At the ωB97M-V//ωB97X-D3(BJ) level, the gas-phase reaction MoCl5 + Si(OH)(CH3)(OSiH3)2 → Mo(OSi(CH3)(OSiH3)2)Cl4 + HCl (second reactant: a molecular model of a silanol beside a methyl; surface modeled: a low-k organosilicate) (remark: not checked against measurements) shows a reaction enthalpy ΔHr (298 K) of -64.8 kJ/mol, a Gibbs free energy of reaction at 100 °C and 1 bar of -40.7 kJ/mol, a Gibbs free energy of reaction at 200 °C and 1 bar of -34.1 kJ/mol, a Gibbs free energy of reaction at 300 °C and 1 bar of -27.6 kJ/mol and a Gibbs free energy of reaction at 400 °C and 1 bar of -21.1 kJ/mol.

At the PBE0-D3(BJ)//ωB97X-D3(BJ) level, the gas-phase oxidative addition Rh(EtCp) + H2 → RhH2(EtCp) (remark: the same calculation in ωB97M-V missed its lab check on transition metals' reaction enthalpies) shows a reaction enthalpy ΔHr (298 K) of -123.9 kJ/mol.

At the ωB97M-V//PBE0-D3(BJ) level, the gas-phase reaction Al(EtCp)I2 → Al(CH3)I2 + cyclo[C(CH2)CHCHCHCH] (remark: not checked against measurements) shows a heat of reaction, ΔH, at 298 K of 164.5 kJ/mol.

According to ωB97M-V//PBE0-D3(BJ), the gas-phase reaction Ta(NtBu)(NEt2)3 → Ta(NtBu)(NHEt)(NEt2)2 + C2H4 (remark: not checked against measurements) has a ΔrH(298 K) of 78.0 kJ/mol, a reaction free energy at 298 K and 1 bar of 24 kJ/mol, a reaction free energy at 500 K and 1 bar of -14 kJ/mol and a reaction free energy at 700 K and 1 bar of -51 kJ/mol.

At the PBE0-D3(BJ)//ωB97X-D3(BJ) level, the gas-phase conversion of SiCl₄ to SiCl₃OCH₃ via protonolysis by CH₃OH with release of HCl shows a reaction enthalpy ΔHr (298 K) of -23.9 kJ/mol.

According to CCSD(T)//ωB97X-D3(BJ), the gas-phase protolysis Ir(CH2CHCH2)(CO)3 + N2H4 → Ir(NH2NH)(CO)3 + CH3CHCH2 (remark: the same calculation in ωB97M-V missed its lab check on transition metals' reaction enthalpies) has a reaction enthalpy ΔHr (298 K) of 27.5 kJ/mol.

According to optB88-vdW//PBE0-D3(BJ), the gas-phase reaction NHCHCHNH → NHCHCNH + H (remark: not checked against measurements) has a heat of reaction, ΔH, at 298 K of 371.0 kJ/mol.

At the r2SCAN-D4//PBE0-D3(BJ) level, the gas-phase reaction WOBr4 + NH3 → WOBr3(NH2) + HBr (remark: not checked against measurements) shows a ΔrH(298 K) of 28.1 kJ/mol.

At the PBE0-D3(BJ) level, the gas-phase reaction Ge(hmds)2 + NH3 → Ge(NH2)(hmds) + SiMe3(NHSiMe3) (hmds: bis(trimethylsilyl)amido) (remark: not checked against measurements) shows a ΔrH(298 K) of -6.8 kJ/mol and a reaction entropy ΔSr (298 K, 1 bar) of 80 J/(mol K).

At the PBE0-D3(BJ)//ωB97X-D3(BJ) level, the gas-phase ligand-exchange reaction MoCl₄ + Si₂H₆ → MoHCl₃ + SiH₃SiH₂Cl (remark: not checked against measurements) shows a reaction enthalpy ΔHr (298 K) of 21.9 kJ/mol.

According to r2SCAN-D4//ωB97X-D3(BJ), the gas-phase silylation MoOF4 + SiH4 → MoO(SiH3)F3 + HF (remark: not checked against measurements) has a reaction enthalpy ΔHr (298 K) of 115.3 kJ/mol.

According to CCSD(T)//ωB97X-D3(BJ), the gas-phase addition WO2Cl2 + H2O → WO(OH)2Cl2 (remark: not checked against measurements) has a reaction enthalpy ΔHr (298 K) of -26.0 kJ/mol.

According to ωB97M-V//ωB97X-D3(BJ), the gas-phase reaction HfI4 + cyclo[NHSiH2NHSiH2] → Hf(NHSiH2NHSiH2I)I3 (second reactant: a molecular model of a silazane ring of two Si; surface modeled: silicon nitride) (remark: not checked against measurements; the new group bends back onto the metal, which a surface may not allow; a structure keeps a stray imaginary mode) has a reaction enthalpy ΔHr (298 K) of -107.5 kJ/mol, a Gibbs free energy of reaction at 100 °C and 1 bar of -47.4 kJ/mol, a Gibbs free energy of reaction at 200 °C and 1 bar of -30.3 kJ/mol, a Gibbs free energy of reaction at 300 °C and 1 bar of -13.3 kJ/mol and a Gibbs free energy of reaction at 400 °C and 1 bar of 3.6 kJ/mol.

At the ωB97M-V//PBE0-D3(BJ) level, the gas-phase reaction Al(C2H5)2Br → AlH(C2H5)Br + C2H4 (remark: this method missed its lab check) shows a heat of reaction, ΔH, at 298 K of 125.8 kJ/mol.

At the RPBE//PBE0-D3(BJ) level, the gas-phase reaction Al(CH3O)Cl2 → Al(HCHO)Cl + HCl (remark: not checked against measurements) shows a heat of reaction, ΔH, at 298 K of 335.8 kJ/mol.

According to ωB97M(2)//PBE0-D3(BJ), the gas-phase reaction SnCl3(NHMe) → SnHCl3 + HN=CH2 (remark: not checked against measurements) has a ΔrH(298 K) of 113.0 kJ/mol.